Simulation summary

At the hybrid DFT (HSE06) level, monoclinic Hg<sub>4</sub>SiS<sub>6</sub> in Cc shows a theoretical least direct gap of 1.34 eV, a theoretical band gap with spin-orbit coupling of 1.30 eV, a density of 6.42 g/cm³ and an energy above competing phases of 11 meV/atom. When it is measured, the density is 6.67 g/cm³ (monoclinic).

At the DFT (r2SCAN) level, monoclinic IrSnSe in P2<sub>1</sub>/c shows a volume of 20.4 Å³/atom.

According to r2SCAN+rVV10, the (110) surface of tetragonal dysprosium diselenide in P4/nmm has a surface energy of 0.69 J/m2.

According to r2SCAN+U, orthorhombic PZT 20/80 in Cmm2 has a bulk modulus of 84 GPa.

At the r2SCAN+rVV10 level, monoclinic FeBiSb<sub>14</sub>Te<sub>24</sub> in Cm shows a formation energy of -0.13 eV/atom.

At the r2SCAN+U+rVV10, at 300 K with vibrations level, cubic nickel germanate in Fd-3m shows a volume at 300 K with vibrations by r2SCAN+U of 10.01 Å³ per atom.

At the DFT (r2SCAN) level, P in an interstitial position in tetragonal Mo<sub>5</sub>B<sub>3</sub> in I4/mcm shows a change of the cell's net moment with one P atom added of 0.00 μB.

At the DFT (r2SCAN) level, V9Fe3Ga4 in Pm (remark: the magnetic order is undecided) shows a largest atomic moment of 2.14 μB, a magnetisation of 0.07 T and a size of the spin polarisation at Fermi level of 31 %.

At the a hydrogen-like model (on r2SCAN+rVV10's band mass) level, interstitial Cu in Hg2ZnSe3 in Cc (remark: a hydrogen-like estimate) shows a defect's donor level, below the conduction-band bottom of 0.00 eV and a defect's deepest level, from the nearer band edge of 0.00 eV.

According to DFT (r2SCAN), monoclinic Mo<sub>2</sub>Y<sub>2</sub>C<sub>3</sub> in C2/m has a shear modulus of 106 GPa and a Young's modulus of 262 GPa.

At the DFT (r2SCAN) level, Cu1 Ge2 O8 Sm2 in Cm, monoclinic shows a formation energy of -2.50 eV/atom.

According to DFT (r2SCAN), monoclinic GdTlK<sub>2</sub>I<sub>6</sub> in C2 has a shear modulus of 4 GPa and a Young's modulus of 10 GPa.